## ScZrRhCu [F-43m], +2.25% biaxial strain in the (001) plane
hybrid DFT (HSE06) results
frequency of the lowest Γ-point optical mode (negative values denote imaginary frequencies): 56.93 1/cm

## BeHgMg2Te4 [R3m]
hybrid DFT (HSE06) results
theoretical minimum vertical band gap: 1.671 eV

## KAcTe2 [P63/mmc]
r2SCAN+D4+SOC results
theoretical minimum vertical band gap: 2.258 eV

## AgCuTl2Te4 [I-4]
DFT (PBEsol) results
B0: 43 GPa